First-principles data

AgPb2Cu2V3O12 (No. 142) was studied in r2SCAN+U, where its volume per atom equals 13 Å^3/atom.

KTmO2 (No. 194) was studied in DFT-HSE06, where its volume per atom equals 15 Å^3/atom.

Within DFT-PBEsol, Zr2H (No. 224) is found to have a volume per atom of 16 Å^3/atom.

Ga4GeSb2Se (No. 121) was studied in r2SCAN+rVV10, where its volume per atom equals 26 Å^3/atom.